| formula | space group | case | method | remark | result | observed |
|---|---|---|---|---|---|---|
| a single Cu adatom on Al(111) with Zr in a quarter of its top layer | - | - | transition-state theory on RPBE with r2SCAN+rVV10's prefactor | not checked against measurements; the adatom is metastable, as it's lower once it enters or rearranges the surface; the added element's arrangement is assumed; only a scale, as the barrier is under 3 kT | rate per path of hopping in the easiest direction (100 °C) 2.1e+11 s⁻¹; rate per path of hopping in the easiest direction (250 °C) 4.8e+11 s⁻¹; rate per path of hopping in the easiest direction (400 °C) 7.4e+11 s⁻¹ | - |
| reaction AlH(Cp)* → Al(Cp)* + H* on Al/Ru-terminated RuAl(110) | - | - | rev-vdW-DF2 | this method puts whole depositions too far uphill; an adsorbate's ring lies on the surface, and has nearly left its metal | reaction energy (each species adsorbed separately) 0.09 eV | - |
| amorphous oxide of In and Ga in the atomic ratio 3:1 | - | O atom (bonded to 2 In and 2 Ga; to 1 In and 2 Ga without the defect; 2.97 Å from the defect) at an O vacancy (charge 0; the missing O was bonded to 3 In and 1 Ga; nearest metals Ga at 1.6 Å, In at 2.0 Å, In at 2.3 Å, In at 2.7 Å and Ga at 3.4 Å) | HSE06 on r2SCAN geometries | such values missed their lab check; a learned potential made the glass; it may ionize in a larger cell | quadrupole coupling C_Q of ¹⁷O 4.77 MHz | - |
| Be+Ti co-substituted rocksalt AlN (cation-site fractions: 16.7% Be, 16.7% Ti) | - | stress-free, one quasi-random Al32Be8Ti8N48 cell | LDA | the same calculation in r2SCAN+rVV10 missed its lab check | energy relative to the wurtzite phase 123.4 meV per formula unit | - |
| Ti-alloyed polar Pca2₁ HfO₂ with Ti on 6.25% of cation sites | - | clamped to the polar phase's (001) plane at +1% biaxial strain, in its own lowest orientation, one quasi-random Hf30Ti2O64 cell | HSE06 on r2SCAN+rVV10 geometries | not checked against measurements | highest filled level relative to the polar Pca21 film's (aligned at the anions) -0.01 eV; lowest empty level relative to the polar Pca21 film's (aligned at the anions) 0.01 eV | - |
| zinc-blende GaP | F-43m | Cr on Ga's site, in its lowest form at each charge | r2SCAN | not checked against measurements | transition level above valence band (+1/0) 0.35 eV; pressure coefficient of the transition level's height above the valence band (+1/0) 2 meV/GPa; pressure coefficient of the transition level's depth below the conduction band (+1/0) -21 meV/GPa | GaP (F-43m): defect level above the valence band 0.5 eV (for Cr, donor (0/+), substitutional on cation site) |
| bare W(100) surface | - | one impact of a neutral 8 eV He atom, incident along the normal, on a line that passes 1.29 Å from W at the top and 1.64 Å from W at the top, slab at 0 K | RPBE molecular dynamics | not checked against measurements; the slab relaxed to another structure in this functional; one trajectory, not a mean | greatest depth of the He (below the host's highest atom, negative above it) 0.33 Å; greatest recoil energy of any of the slab's atoms 0.46 eV | - |
| TiN | Fm3̄m, cubic | lanthanum diffusing by the vacancy mechanism, on Ti's site, paired with a vacancy of Ti | RPBE on r2SCAN geometries | not checked against measurements | solute-vacancy binding energy (positive if they attract) 0.23 eV | - |
| Cl adatom on freestanding 1L-WS₂ (2H, biaxial strain ε = +2%) | - | - | r2SCAN+rVV10 | not checked against measurements | binding energy of the free neutral atom to the sheet (positive if bound) 0.83 eV | - |
| amorphous In-Zn oxide (In:Zn = 2:1) | - | Zn atom (bonded to 4 O; 2.51 Å from the defect) at two interstitial H from a split H2 (charge 0; as one H on metal and a hydroxyl; the metals nearest to either H are Zn at 1.8 Å, In at 2.0 Å, Zn at 2.5 Å, In at 2.6 Å and In at 2.6 Å) | LAK on r2SCAN geometries | such values missed their lab check; a learned potential made the glass | quadrupole coupling C_Q of ⁶⁷Zn 29.9 MHz | - |
| Mo | Im-3m | randomly placed In atoms on Mo sites, 3.0 per 100 lattice sites | PBEsol | - | typical distance from In to the nearest In 5.32 Å; typical distance from In to the nearest Mo 2.78 Å; typical distance from Mo to the nearest Mo 2.68 Å | - |
| ZrSiO₄ | I4₁/amd, tetragonal | fluorine on the oxygen site complexed with aluminum on the silicon site, in its lowest form at each charge | HSE06 | not checked against measurements | relaxation volume (charge -1, Fermi level at the valence band top) 9.5 Å³; relaxation volume (charge -1, Fermi level at the conduction band bottom) 5.1 Å³ | - |
| monoclinic HfO2 | P21/c | Re on Hf's site | HSE06 | spin-orbit coupling matters here, and is left out; less sure for a partly filled d or f shell; an unsure finite-size correction; the host's gap may be too narrow | transition level above valence band (-4/-5) 5.21 eV; transition level below conduction band (-4/-5) 0.52 eV | - |
| wurtzite Zn₀.₆₇Mg₀.₃₃O:Ga with 4.17% cation-site substitution and 2.08% of cation sites vacant for charge compensation | - | stress-free, one quasi-random Zn29Mg16Ga2O48 cell, single domain | PBEsol | the same calculation in r2SCAN+rVV10 missed its lab check | piezoelectric constant d33 16.3 pm/V; piezoelectric constant d31 -7.3 pm/V; piezoelectric constant d15 -11.3 pm/V; piezoelectric constant d33,f of a clamped film (along c) 8.25 pm/V | - |
| interstitial H near the interface between nitrided SiO₂ and the polar faces of 4H-SiC | - | 4.7 Å into the 4H-SiC from interface 2, the C face, (000-1), of 4H-SiC against nitrided SiO2, bonded to 1 C at charge +1, bonded to 4 Si at charge -1 | HISS | one site in one model; a metastable level in HSE06; the same calculation in HSE06 missed its lab check | transition level above valence band of 4H-SiC (+1/0) 2.73 eV | - |
| α-cristobalite SiO₂(101) surface with 4.9 single silanol groups per nm² | - | band of the bend of OH bonded to Si (the higher in wavenumber of 2 such; one mode per cell) at the reacting site after the step Hf-O-H* + InMe3 → Hf-O-InMe2* + CH4 (earlier: HfCl4 binds at O-H and loses Cl as HCl, then H2O replaces the grafted group's Cl with OH, releasing HCl (three times)), 1.6 nm² cell | PBEsol | not checked against measurements; noisy force constants; the product may have lower forms | infrared intensity (per cell, field normal to the surface) 97 km/mol | - |
| carbon interstitial close to the amorphous Al₂O₃/amorphous InGaZn₄O₇ interface | - | 5.7 Å into the amorphous InGaZn4O7 from interface 2, bonded to 3 O at charge +4, bonded to 1 In + 2 O at charge +2 | HSE06 | one site in one model; one charge is only metastable; the glass itself may hold the carrier; includes a wider rearrangement of the stack; not converged with the cell's size; an unsure charge correction; its depth differs with its charge; this method missed its lab check; includes rebonding | mass-weighted displacement ΔQ between the charge states (+4/+2) 33.6 amu^½ Å | - |
| encounter complex in the gas-phase protolytic reaction of Si(OCH₃)(OH)₃ with H₂O yielding Si(OH)₄ and CH₃OH | - | singlet | ωB97X-D3(BJ) | - | Si-O distance (bond that the reaction breaks) 1.65 Å; Si-O Mayer bond order (bond that the reaction breaks) 1.09; H-O distance (bond that the reaction breaks) 0.97 Å; H-O Mayer bond order (bond that the reaction breaks) 0.97; Si-O distance (bond that the reaction forms) 3.41 Å; Si-O Mayer bond order (bond that the reaction forms) 0.04 | - |
| 4H-SiC | - | boron on the carbon site complexed with aluminum on the silicon site, 4H polytype, charge +4, C3v symmetry | PBEsol at r2SCAN's lattice | - | mean distance from B to 4 C neighbours (for the defect's B) 1.756 Å | - |
| O vacancy decorated with 2 H atoms near the amorphous La₂O₃/amorphous SiO₂ interface | - | 1.6 Å into the amorphous SiO2 from interface 1 | r2SCAN | one site in one model; the defect moves or rebonds away from this site; the passivant doesn't stay bonded at the defect; its depth differs with its charge; not checked against measurements | binding energy (positive if bound) relative to 2 free H atoms (charge +2 before and after) 4.60 eV | - |
| Nb | Im3̄m, cubic | pair of substitutional tantalum (replacing niobium) and interstitial oxygen atoms, 108-site supercell, 3.69 Å apart, sharing 2 host neighbours, O beside 6 Nb | r2SCAN | - | shortest O-Nb distance 2.05 Å | - |
| Ge(100)-(2×1), with one F on each dimer atom | - | etch step (*Ge)2(*GeF)GeF + F(g) → (*Ge)2GeF2 + *GeF• (F• breaking the Ge-Ge dimer bond), 1.28 nm² cell | HSE06-D3(BJ)//r2SCAN+rVV10 with a ωB97M-V cluster correction | not checked against measurements | reaction energy (from the separated reactants to the product) -3.65 eV | - |
| Mo₃Si | Pm3̄n, cubic | cadmium interstitial | optB86b-vdW on r2SCAN geometries | not checked against measurements; it pushes an atom of Si off its site | solution energy (against bulk Cd) 7.88 eV | - |
| Si0.5Ge0.5(100)-(2×1), with one H on each dimer atom | - | etch step (*Si)2(*SiH)GeF + HF(g) → (*Si)2GeF2 + *SiH2 (HF breaking the Ge-Si dimer bond), at a site where one Ge atom starts bonded to F at 1.76, Si at 2.40, Si at 2.41, Si at 2.45 Å, 1.22 nm² cell | ωB97M-V//r2SCAN+rVV10 | not checked against measurements; one random arrangement of the alloy | adsorption energy before reaction (negative if bound) -0.55 eV | - |